PBEsol predicts that monolayer α-In$_{2}$Se$_{3}$-type Al$_{2}$Se$_{2}$Te whose planes run Se, Al, Se, Al, Te from the bottom (relative to the polar form with its fourfold metal at the bottom, AbCaB form (both metals sixfold, middle anion centred), on the polar lattice) (remark: not checked against measurements; the gap closes away from the polar form, so it's sensitive to the k-mesh) has a relative energy with respect to the polar structure of 264.99 meV per 5-atom cell.